First-principles data

With HSE06, we obtain for Ge on Te's site in zinc-blende CdTe (F-43m) a distance between Ge and its nearest neighbor Cd in the -1 charge state of 2.55 Å, a distance of the Ge atom from the lattice site, charge -1 of 0.13 Å, a distance between Ge and its nearest neighbor Cd in the -2 charge state of 2.52 Å and a distance of the Ge atom from the lattice site, charge -2 of 0.06 Å.
Calculations on intact adsorbed EtSH on clean Pt(111) (areal coverage of 0.94 per square nanometer) with r²SCAN on r²SCAN+rVV10 geometries yield a work function with the adsorbate present of 4.62 eV.
Calculations on the Ca-Sn pair (Ca<sub>Ga</sub>–Sn<sub>Ga</sub>) in GaN (gallium nitride) (charge +1, spin 1/2, about C1 symmetry, nucleus: Ga with 4 N at 1.92 to 1.96 Å, 1.96 Å from the atom with the most spin) with PBEsol on HSE06 geometries (remark: the isotropic part lacks core polarization) yield an isotropic hyperfine parameter a(⁶⁹Ga) of -58.0 MHz and an axial hyperfine coupling constant b of ⁶⁹Ga (with A∥ = a + 2b) of 2.49 MHz.
With DD-PBE0 on HSE06 geometries, we obtain for the Cl-Hf pair (Cl<sub>O</sub>–Hf<sub>Zr</sub>) in baddeleyite (zirconia) (charge 0, spin 1/2, on the O site with 3 Zr at a mean 2.09 Å, about C1 symmetry, nucleus: Zr with 6 O at 2.10 to 2.27 Å and 1 Cl at 2.44 Å, with the most spin) (remark: hardly checked against measurements for such a metal; much of the isotropic part may be the PAW potential's error; the isotropic part is numerically unsure by about 3 MHz; the orbital term is left out, and may be large; the isotropic part lacks core polarization) an isotropic ⁹¹Zr HFCC of 68.3 MHz.
With r2SCAN, we obtain for cleavage fracture on a (111) plane decorated with Cd_Ir substitutional defects in Ir (iridium) (Fm-3m, #225) (Cd areal density 3.91 nm⁻², i.e. 1 per 4 in-plane primitive cells, uncharged cell, interlayer spacing 2.22 Å at the cut) a tensile stress across the cleavage plane when rigidly opened by 0.25 Å of 32.2 GPa, a tensile stress across the cleavage plane when rigidly opened by 0.45 Å of 37.3 GPa, a tensile stress across the cleavage plane when rigidly opened by 0.65 Å of 34.4 GPa, a tensile stress across the cleavage plane when rigidly opened by 0.9 Å of 27.2 GPa, a tensile stress across the cleavage plane when rigidly opened by 1.4 Å of 14.0 GPa and a tensile stress across the cleavage plane when rigidly opened by 2.2 Å of 4.20 GPa.
Calculations on a freestanding 3.1 nm thick membrane with (111) surface orientation, made of Cu (copper) (Fm-3m, #225) (15 atomic planes, ordered array of 9 O adatoms per nm² on the upper surface) with r2SCAN (remark: this method missed its lab check on elements' work functions; magnetic here, unlike the bulk, perhaps spuriously) yield a work function Φ averaged over both faces of 5.80 eV.
Calculations on an O atom (bonded to 4 In; 3.85 Å from the defect) at an O vacancy (charge +2; the missing O was bonded to 3 In; nearest metals In at 2.2 Å, In at 2.4 Å, In at 2.6 Å, In at 3.0 Å and In at 3.4 Å) in amorphous In2O3 with LAK on r²SCAN geometries (remark: such values missed their lab check; a learned potential made the glass) yield an oxygen-17 quadrupolar coupling C_Q of -3.22 MHz.
Calculations on the reaction CH3CH2OH* → CH3CH2O* + H* on Mo(110) precovered with 2.3 acac per nm² (1.75 nm² cell, acac: acetylacetonate) with RPBE//rev-vdW-DF2 (remark: the layer has a lower arrangement that the search missed; the barrier may be too high, as the path starts above the reactants' lowest state; the reactant is unbound in this method, so this means little) yield an E<sub>TS</sub> − E<sub>IS</sub>, with the adsorbed reactant as initial state of 0.76 eV.
With B3LYP-D4/C-PCM, we obtain for the fourth intermediate in the aqueous cleavage of the Si-O bond of SiF3-OSn(OH)3 (a cluster model of a silicate of Sn) by F⁻ (3 further explicit waters, etchant at 1 mol/L, associative path; at this point: adduct) a r(Si–O_leaving) of 1.873 Å.
With HSE06, we obtain for a substitutional Hg impurity at the Sn site (Hg<sub>Sn</sub>) in cassiterite (tin dioxide) (spin-polarized, total moment 2 μB at charge state 0 and 1 μB at charge state -1) (remark: such values missed their lab check) a photoluminescence linewidth at 0 K for recombination of a valence-band hole with the defect in charge state -1 of 0.46 eV.
Calculations on monoclinic (P21/c) HfO2 with Al on 12.5% of the cation sites and Mo on 6.25% of the cation sites (stress-free, one quasi-random Hf26Al4Mo2O64 cell) with PBEsol (remark: not checked against measurements) yield a pseudocubic short-axis length of 5.052 Å, a middle pseudocubic lattice parameter of 5.092 Å and a longest pseudocubic lattice parameter of 5.283 Å.
Calculations on HfO<sub>2</sub> + 6.25 at.% Li (cation basis), orthorhombic Pbca, antipolar, with 4.69% of O sites empty to balance the dopant charge (no applied stress, one SQS realization with cell contents Hf<sub>30</sub>Li<sub>2</sub>O<sub>61</sub>) with LDA (remark: not checked against measurements) yield an energy above the polar orthorhombic phase (Pca2_1) of -8.8 meV per formula unit.